First-principles data

When Cs replacing Ba (10-fold site) in Ba$_{4}$Al$_{5}$ (P6$_{3}$/mmc, No. 194) (substitution level 1/16) is calculated with GGA-PBEsol (remark: doubtful: the moment doesn't fit the electron count, so bands are partly filled on this k-mesh), the calculated energy gap between occupied and unoccupied states is 0.000 eV.

When the (1 0 0) face of Hf$_{5}$In$_{2}$ (C2/m, No. 12) (12.6 Å thick) is calculated with HSE12s, the calculated VBM–CBM gap is 0.00 eV.

We ran PET-MAD-S 1.6+D3(BJ) (machine-learned potential) on the (1 0 0) face of FrCdP (P4/nmm, No. 129) (6.7 Å thick) and found that its γ$_{surf}$ is 0.51 J/m^2.

When the (1 1 0) face of ordered YGa$_{0.2}$Al$_{0.8}$ (P4/mmm, No. 123) (5.0 Å thick) is calculated with r2SCAN+SOC, the work function Φ is 3.09 eV.

We ran GGA-PBEsol on Lu replacing Pd (site 1 of 2) in TiAl3-type Pd$_{3}$In (I4/mmm, No. 139) (substitution level 1/24) and found that its near-Fermi-level density of states (DOS, window half-width ≈ 0.4 eV) is 0.431 states/eV per atom.

When the (1 1 0) face of TiTaIr$_{2}$ (P4/mmm, No. 123) (8.2 Å thick) is calculated with PET-OMat-S (machine-learned potential), the γ$_{surf}$ is 2.38 J/m^2.

When LaAu6Si2 (P4/mmm) is calculated with GGA-PBEsol, the near-Fermi-level density of states (DOS, window half-width ≈ 0.4 eV) is 0.335 states/eV per atom.

We ran DFT-LDA on the (1 1 0) face of RuIr (I4$_{1}$/amd, No. 141) (6.7 Å thick) and found that its near-Fermi-level density of states (DOS, window half-width ≈ 0.2 eV) is 1.429 states/eV per atom.

When the (1 0 0) face of LuZnSn$_{2}$ (P4/nmm, No. 129) (4.3 Å thick) is calculated with r2SCAN+SOC (remark: doubtful), the near-Fermi-level density of states (DOS, window half-width ≈ 0.2 eV) is 0.457 states/eV per atom.

We ran MS0 on the (1 0 0) face of Li$_{2}$AcBS$_{4}$ (I$\bar{4}$2m, No. 121) (9.5 Å thick) and found that its electron affinity χ is 3.73 eV.

We ran GGA-PBEsol on the (1 0 0) face of K$_{2}$TiF$_{5}$ (Immm, No. 71) (8.0 Å thick) and found that its net magnetic moment μ is 0.12 μ_B/atom.

We ran r²SCAN on the (1 1 0) face of Co$_{3}$Al$_{2}$Si (P4/mmm, No. 123) (5.9 Å thick) (remark: doubtful) and found that its spin polarization P close to the Fermi level is -18.83 % and its highest spin moment of any atom is 1.210 Bohr magnetons.